* C on O's site with added H near the interface of amorphous SiO2 on amorphous InGaZnO4 (model 2), 6.6 Å into the amorphous InGaZnO4 from interface 1: HSE06 hybrid DFT (remark: one site in one model) net spin moment (charge state +2) 1 μB, largest Hirshfeld spin of one atom, on C (charge state +2) 0.40 μB